{"compound": "SnS-structured monolayer GeS", "system": "at +2% strain along the zigzag axis with the other axis held, in a form with the polar displacement turned along the zigzag axis, on the polar form's lattice", "method": "r²SCAN+rVV10", "remark": "not checked against measurements", "E_tot w.r.t. the polar form [meV per 4-atom cell]": 804.14}
{"compound": "an SnS-type monolayer of SnS", "system": "at +4% strain along the zigzag axis with the other axis held, in a form with no polar shift, on the polar form's lattice", "method": "DFT (PBEsol)", "remark": "not checked against measurements; the polar form is unstable", "E_tot w.r.t. the polar form [meV per 4-atom cell]": 5.71}